Calculations on N_O (site 2 of 4) in Ag2PdP2O7 [C2/c, #15] (1 out of 14) with DFT (PBE) (remark: doubtful) yield a net spin magnetisation per cell of 0.929 μ_B and a largest atomic spin magnetic moment of 0.172 μ_B.

With r²SCAN+rVV10, we obtain for a 2D sheet of 3R-molybdenum ditelluride (1 monolayer) a ΔH_f of -0.22 eV per atom.